When an F atom (in F5W; bonded to W; F-W 1.85 Å) of the adsorbed product of the step O-H* + WF6 → O-WF5* + HF on hydroxylated (1̄11) surface of monoclinic HfO₂ with 2.3 terminal and 2.3 bridging OH groups per nm² (adsorption density 0.76 nm⁻²) is calculated with r2SCAN ΔSCF on r2SCAN+rVV10 geometries (remark: its lab check passed, but had no case like this; the product may have lower forms), the F 1s core-electron binding energy (CEBE) from the adsorbate-free substrate's vacuum level on a scale anchored to one measured line is 689.85 eV.
When shandite (Pb₂Ni₃S₂) is calculated with r²SCAN, the hexagonal lattice constant a is 5.634 Å and the cell dimension c referred to hexagonal axes is 13.583 Å.
We ran r2SCAN+rVV10 on the reaction SiMe2Cl2 → SiMe2Cl* + Cl* (SiMe2Cl2 = dichlorodimethylsilane) on bare TiN(100) (1.16 nm² cell) and found that its transition-state Bader charge of the reacting Ti atom is 1.87 e, its transition-state Bader charge of the reacting Si atom is 2.96 e and its transition-state Bader charge of the reacting Cl atom is -0.76 e.
When a single gas-phase pair of neutral S and V atoms (most stable electronic state found within the spin-unrestricted approach) is calculated with scalar-relativistic r2SCAN, the net number of unpaired electrons at 0.6 Å is 3, the net number of unpaired electrons at 0.8 Å is 3, the net number of unpaired electrons at 0.9 Å is 5, the net number of unpaired electrons at 1 Å is 5, the net number of unpaired electrons at 1.1 Å is 5 and the net number of unpaired electrons at 1.2 Å is 3.